According to HSE06 hybrid DFT, an Ag interstitial in ordered Sc0.125Al0.875N (space group Cm) (ordered alloy) (remark: a lower state may be missing; a charge may not be stable; the carriers may be the host's own; this method missed its lab check) has a most positive stable charge state of 2 e.

At the DD-r2SCAN level, Te on O's site in alpha-Al2O3 (space group R-3c) (in its lowest form at each charge) (remark: not checked against measurements) shows a lowest principal elastic dipole moment at charge 0 (positive sign: defect expands the lattice) of 34.5 eV, a middle principal value of the elastic dipole tensor P_ij at q = 0 (positive = expands the crystal) of 49.4 eV and a highest principal component of the elastic dipole tensor, P_max (charge state 0, positive for expansion of the host) of 60.4 eV.

According to PBEsol ΔSCF on HSE06 geometries, a Si atom (bonded to 3 O at 1.70 to 1.91 Å; 0.0 Å from the defect's centre; 1.4 Å into the amorphous SiO2 from the interface) at a regular Si atom (as a self-trapping site) (charge -2; 1.4 Å into the amorphous SiO2 from the interface) in a stack of layer of (001)-oriented m-HfO2 with an amorphous SiO2 underlayer (remark: atoms' shifts narrowly missed their lab check; one small model of the interface; atoms move off their sites; the frozen core made Si's shifts 12% too large in test molecules) has a Si 2p BE shift (reference: mean peak position inside the amorphous SiO2, defect absent) of -2.35 eV, an initial-state contribution to the Si 2p core-level shift relative to the mean line position inside defect-free amorphous SiO2 of -1.72 eV and a ΔBE(Si 2p), final-state component, w.r.t. avg. BE inside defect-free a-SiO2 of -0.63 eV.

At the rev-vdW-DF2 on r2SCAN+rVV10 geometries level, C/1H-MoS2 (one C atom, pristine free-standing monolayer) (remark: r2SCAN+rVV10 missed the one such barrier measured; bonds of the sheet break open; partly strain, at r2SCAN+rVV10's lattice constant) shows a ΔE from the free atom to the saddle point for through-sheet diffusion of -1.81 eV.

At the r2SCAN-D4//ωB97X-D3(BJ) level, an intermediate of the gas-phase ligand exchange YCp3 + AlH3 → YHCp2 + AlH2Cp (spin singlet, original and newly formed bonds coexisting) (remark: not checked against measurements) shows a H − H(separated reactants) at 298 K of -99.8 kJ/mol.

At the HSE06 hybrid DFT level, Cr at the Sn position in rutile SnO2 (total magnetization (μB): 1 for q = +1, 2 for q = 0) (remark: the spin is unsure; such energies were too low in their lab check) shows a photon energy of vertical emission on electron capture at charge +1, if radiative of 1.62 eV and an optical ionization energy (vertical) for hole detrapping from charge +1 of 1.24 eV.

At the PBEsol on r2SCAN geometries level, Ru at the Si position in TiSi2 (space group Cmcm) (most favorable crystallographically distinct site) (remark: not checked against measurements) shows a Ru impurity formation energy, referenced to bulk Ru and bulk Si of 0.21 eV.

At the HSE06 hybrid DFT level, Ni on Si's site in Si2N2O (space group Cmc21) (charge +1, spin 5/2, about C1 symmetry, nucleus: Ni with 1 O at 1.75 Å and 3 N at 1.85 to 1.89 Å, part of the defect and with the most spin) (remark: transition-metal guests' couplings missed their lab check; much of the isotropic part may be the PAW potential's error; the orbital term is left out, and may be large) shows a smallest-magnitude principal value of the ⁶¹Ni hyperfine tensor of 36.6 MHz, a ⁶¹Ni principal hyperfine coupling constant of intermediate magnitude of 45.5 MHz, a ⁶¹Ni principal hyperfine coupling constant (largest in magnitude) of 54.5 MHz and a core-polarisation contribution to a_iso(⁶¹Ni) of 36.5 MHz.

According to ωB97M-V/SMD//B3LYP-D4, the wet-etch step in which H3PO4 and H3O⁺ in water jointly break the Si-O bond of the SiO2 cluster model Si(OSiH3)2(OH)-OSiH3 (3 additional explicit water molecules, 1 M preassociated etchant, associative pathway) (remark: this method missed its lab check; the change with temperature is unreliable) has an overall free-energy barrier ΔG‡ (80 °C, largest climb from the reactants or any earlier minimum) of 92.2 kJ/mol, a log10 of the Eyring rate constant per bond (s⁻¹) at 80 °C and 1 M preassociated etchant of -0.8 and a log10 of the Eyring rate constant per bond (s⁻¹) at 160 °C and 1 M preassociated etchant of -0.5.

According to rev-vdW-DF2, the reaction hfac* → CF3CCHC(CF3)O* + O* on Al/Cu-terminated θ-CuAl2(101) (hfac: hexafluoroacetylacetonate) (remark: this method missed its lab check; the surface itself rearranges; further bonds break past the saddle) has a transition-state energy relative to the adsorbed reactant of 0.42 eV.

According to harmonic transition-state theory on r2SCAN+rVV10//rev-vdW-DF2, the surface step Al(C2H5)3I* + ZrI3* → Al(C2H5)2I* + Zr(C2H5)I3* at the Al-terminated (110) facet of D0_23-type ZrAl3 (remark: the same calculation in rev-vdW-DF2 missed its lab check on barriers; a reactant or product has no intact minimum) has a log10(k_f/s⁻¹) at 200 °C, per site at unit coverages of 5.6, a log10(k_f/s⁻¹) at 300 °C, per site at unit coverages of 6.6 and a log10(k_f/s⁻¹) at 400 °C, per site at unit coverages of 7.3.

At the r2SCAN+rVV10 level, the band of the symmetric N-C stretch of CH3 bonded to N (2 modes per cell) at the reacting site after the step O-SiMe3* + ZrCp(NMe2)3 → O-Zr(C5H5)(NMe2)2* + SiMe3(NMe2) (earlier: SiMe3(NMe2) binds at O-H and loses NMe2 as HNMe2) on low-cristobalite SiO2(101) (single-silanol coverage: 4.9 nm⁻²) (A_cell = 1.6 nm²) (remark: not checked against measurements; the product may have lower forms) shows an IR band intensity per simulation cell (electric field along the surface normal) of 17 km/mol.